According to DD-r2SCAN, the (Hf_In + O_i) complex in monoclinic IGZO (InGaZnO4) (space group #10) (with an ordered cation distribution, In sublattice site surrounded by 6 O at 2.19 Å on average, net spin moment 1 μB when the charge is 0 and 0 μB when it is -1) (remark: one charge is never the lowest (negative U); such values missed their lab check) has a vertical photoionization energy (electron release from charge -1) of 2.61 eV and a vertical emission energy if radiative (hole capture at charge -1) of 1.47 eV. According to r2SCAN+rVV10, the ligand transfer F* + Zn(C2H5)2 → C2H5* + ZnF(C2H5), which hands C2H5 to a top Hf atom (originally bonded to 6 F) on amorphous HfF4 (1.39 nm² cell) (remark: one site of one small amorphous model) has a C-Hf distance at the transition state (a bond that the reaction forms) of 2.28 Å, a Zn-F distance at the transition state (a bond that the reaction forms) of 1.94 Å, a Zn-C distance at the transition state (a bond that the reaction breaks) of 2.50 Å, a F-Hf distance at the transition state (a bond that the reaction breaks) of 2.05 Å and a lower bound on the transition state's imaginary frequency of 67 cm-1. According to RPBE on r2SCAN geometries, Sc migration by the vacancy mechanism in Cu (space group Fm-3m) (on Cu's site, paired with a vacancy of Cu) (remark: the same calculation in r2SCAN missed its lab check on differences between solutes) has an activation energy of diffusion with equilibrium vacancies of 1.36 eV and an activation energy of diffusion at a fixed vacancy concentration of 0.39 eV. At the HSE06 on r2SCAN geometries level, an In atom (bonded to 6 O; 3.22 Å from the defect) at interstitial H (charge +1; as a hydroxyl; nearest metals Ga at 2.4 Å, Ga at 2.5 Å, Ga at 2.5 Å, Ga at 2.6 Å and In at 3.2 Å) in amorphous indium-gallium oxide (1:1 In:Ga) (remark: such values missed their lab check, which had only other elements; a learned potential made the glass) shows a quadrupole coupling C_Q of ¹¹⁵In of -54 MHz. According to HSE06 on r2SCAN geometries, a Ga atom (bonded to 5 O; 3.57 Å from the defect) at an O vacancy holding one H (charge +1; as H on metal; the missing O was bonded to 3 Ga; nearest metals Ga at 1.6 Å, Ga at 2.8 Å, Ga at 3.0 Å, Ga at 3.1 Å and Ga at 3.3 Å) in am-Ga2O3 (remark: such values missed their lab check; a learned potential made the glass) has a quadrupole coupling C_Q of ⁷¹Ga of 11.1 MHz. At the r²SCAN level, a Zn atom (bonded to 4 O; 3.72 Å from the defect) at interstitial H (charge -1; as H on metal; nearest metals Zn at 1.6 Å, Zn at 1.9 Å, In at 2.2 Å, Zn at 3.0 Å and In at 3.4 Å) in amorphous indium-zinc oxide (1:2 In:Zn) (remark: not checked against measurements; a learned potential made the glass; usually not the lowest form at this charge; without the cell's charged background, about 0.2 eV higher per unit of positive charge; with the core hole its sign may differ) shows an initial-state Zn 1s binding-energy shift (relative to its element's mean in the defect-free film) of -0.04 eV and an initial-state Zn 1s binding-energy shift (relative to the same atom without the defect) of 0.04 eV. According to DFT-LDA, polar o-phase (Pca21) Hf0.5Zr0.5O2 containing uncompensated O vacancies at a site concentration of 3.12% (in-plane cell vectors of the polar phase's (111) plane scaled by 0% biaxial strain, own orientation of lowest energy, one special quasi-random Hf16Zr16O62 cell) (remark: not checked against measurements) has an energy relative to the polar Pca21 film of 0.0 meV per formula unit. At the LAK on r2SCAN geometries level, an O atom (bonded to 2 In and 1 Ga; 3.93 Å from the defect) at interstitial H (charge +1; as a hydroxyl; nearest metals Ga at 2.4 Å, In at 2.6 Å, Ga at 3.1 Å, Ga at 3.2 Å and In at 3.2 Å) in amorphous indium-gallium oxide (1:2 In:Ga) (remark: such values missed their lab check; a learned potential made the glass; includes a lasting rearrangement of the glass) shows a quadrupole coupling C_Q of ¹⁷O of 6.30 MHz. According to LAK ΔSCF on r2SCAN geometries, a Zn atom (with a share of the trapped electrons; neighbours O at 1.91, 1.96 and 2.48 Å; nearest metal Ga at 2.51 Å; 1.54 Å from the defect) at an O vacancy holding one H (charge -1; as H on metal; the missing O was bonded to 1 In, 1 Ga and 2 Zn; nearest metals Zn at 1.5 Å, Ga at 1.7 Å, Zn at 2.0 Å, In at 2.6 Å and Ga at 3.5 Å) in amorphous 1:3:6 indium-gallium-zinc oxide (remark: not checked against measurements; a learned potential made the glass; metals trap two of the electrons, and in HSE06 such forms are almost never as stable as charge +1; without the cell's charged background, about 0.2 eV higher per unit of positive charge) has a core-level Zn 2p binding-energy shift (relative to its element's mean in the defect-free film) of 0.27 eV. At the rev-vdW-DF2 level, the formation of surface-bound Al(Me-amd) and N(CH3)2 species from adsorbed Al(N(CH3)2)(Me-amd) on the Al/Ru-terminated RuAl(110) facet (Me-amd: N,N'-dimethylacetamidinate) shows a Al-N distance in the transition state (breaking bond) of 2.40 Å, a magnitude of the transition state's imaginary frequency (rigid slab) of 96 cm-1, a net Bader charge on the adsorbate in the transition state of 0.41 e and a zero-point correction to the forward barrier of -0.04 eV. According to r2SCAN+rVV10 on rev-vdW-DF2 geometries, an ordered monolayer of the thiol C6H5F9S (R-SH → RS* + H*, R = 1H,1H,2H,2H-perfluorohexyl, H* on a surface anion) on pristine (101) face of TiO2 in the anatase structure (molecular coverage 3.45 nm⁻², 2 per periodic cell) (remark: this kind of calculation missed its lab check; such changes were mostly too negative; protons moved, so the layer isn't quite the equation's product) has a change in work function on coating (the step in the vacuum level, with no band bending) of -0.56 eV. According to HSE, the (Be_Ga + Mg_Ga) complex in hexagonal gallium nitride (charge -1, spin 1/2, about C1 symmetry, nucleus: Ga with 4 N at 1.94 to 1.96 Å, 3.44 Å from the atom with the most spin) (remark: the isotropic part lacks core polarization) has an isotropic ⁶⁹Ga hyperfine coupling a of -16.1 MHz and an axial ⁶⁹Ga hyperfine coupling b (A∥ = a + 2b) of 0.50 MHz. At the RPBE//rev-vdW-DF2 level, Rh(acac)(CO)2* → Rh(CH3C(O)CHC(CH2)O)(CO)2* + H* on Rh(211) with 11.2 preadsorbed B atoms per nm² (1.78 nm² cell, acac: acetylacetonate) (remark: the surface itself rearranges) shows an activation barrier from the adsorbed reactant of 0.89 eV. At the RPBE level, cubic zirconium nitride (ZrN) (space group #225) (shear plane (110), shear direction [1-10], remaining stresses zero) (remark: the same calculation in r2SCAN missed its lab check; in r2SCAN an instability sets in before the peak) shows an ideal shear strength (first peak of the true stress) of 22.4 GPa. At the RPBE//r2SCAN+rVV10 level, the etch step (*O)3Si(OH) + HF(g) + H2O(g) → (*O)2SiF(OH) + *OH + H2O(g) (HF breaking the Si-O back bond, with H2O as the proton's relay) on OH-terminated a-SiO2, 4.1 OH/nm² (initial d(Si–O) = 1.60, 1.63, 1.64, 1.64 Å at one Si site, 1.45 nm² supercell) (remark: not checked against measurements; a better way to the gas may need less; one patch of a glass that a learned potential made; one site of one small amorphous model; the surface is metastable, as it has a lower form) shows a desorption energy of the gaseous product of 0.38 eV. At the r2SCAN on a learned potential's geometries level, an extra Cl atom in amorphous Ta50N32O18 (mean over cells) (remark: a learned potential made the glass; too high, as those sites weren't relaxed in DFT) shows a median energy of its other sites above the most stable of 4.88 eV. According to r2SCAN on HSE06 geometries, the point defect Sc_Y in bixbyite yttria (charge +1, spin 1/2, on the Y site with 6 O at a mean 2.28 Å, about C1 symmetry, nucleus: Sc with 6 O at 2.07 to 2.29 Å, part of the defect, 2.29 Å from the atom with the most spin) has a net spin on the atom (in its Voronoi cell) of -0.011 electrons. At the PBEsol ΔSCF on r2SCAN+rVV10 geometries level, a C atom (bonded to 3 H and C; 2.8 Å above the adsorbate-free surface's top heavy atom; one of 2 alike) of intact adsorbed tBuCOOH on pristine TiN(100) (surface concentration Γ = 0.86 nm⁻²) (remark: not checked against measurements; at best metastable, as a reacted form is lower; the hole is probably overscreened in this small cell) shows a core-level C 1s binding-energy shift (relative to C bonded to 3 H and C in gaseous tBuCOOH, a mean over 3 such atoms, after adding the adsorbate-free surface's work function) of -2.00 eV. According to ωB97M-V//ωB97X-D3(BJ), gaseous CoCp(CO)(N2) (name: carbonyl(cyclopentadienyl)(dinitrogen)cobalt) (remark: not checked against measurements; spin-contaminated) has an anion vertical detachment energy (the anion is in loosely held pieces) of 1.36 eV. At the r²SCAN level, the 99 O atoms in amorphous 1:2:1 indium-gallium-zinc oxide (melt-quench model no. 8, without defects) (remark: not checked against measurements; a learned potential made the glass) shows a standard deviation over atoms of the initial-state O 1s shift of 0.34 eV, a lowest initial-state O 1s binding-energy shift (relative to their mean) of -0.75 eV and a highest initial-state O 1s binding-energy shift (relative to their mean) of 0.93 eV. At the r²SCAN level, Rh diffusion by exchange with a vacancy in orthorhombic titanium disilicide (TiSi2) (space group #70) (begun from Rh on an Si site and an Si vacancy, lowest pair with Rh relocated to an Ti site, axis convention c > b > a) (remark: not checked against measurements; activation energies built on it missed their lab check) shows a migration barrier (in all three dimensions) of 1.45 eV and a top of the highest hop in which the guest moves (above the lowest guest-vacancy pair) of 1.45 eV. At the r²SCAN level, interstitial O in amorphous In-Ga-Zn oxide (In:Ga:Zn = 2:1:1) (Fermi level at the conduction band minimum, against ½O2) (remark: a learned potential made the glass; not checked against measurements, and a related check on crystals missed) shows a standard deviation over sites of the formation energy (charge -2) of 0.35 eV. At the PW6B95-D3(BJ)//ωB97X-D3(BJ) level, the reactant complex of the gas-phase protolysis CoCl2 + HCOOH → Co(HCOO)Cl + HCl (quartet) (remark: not checked against measurements) shows an enthalpy at 298 K relative to the separated reactants of -97.9 kJ/mol. At the RPBE level, a single Mg adatom at an A-type step on Mg(0001) (remark: the same calculation in r2SCAN+rVV10 missed its lab check on barriers) shows a hopping barrier on the upper terrace of 0.031 eV, a hopping barrier along the step's foot of 0.220 eV, a barrier for descending the step by a hop, from its upper edge of 0.071 eV, a Ehrlich-Schwoebel barrier by a hop (descent saddle less terrace saddle) of 0.019 eV, a barrier for descending the step by exchange, from its upper edge of 0.006 eV and a Ehrlich-Schwoebel barrier by exchange (descent saddle less terrace saddle) of -0.046 eV.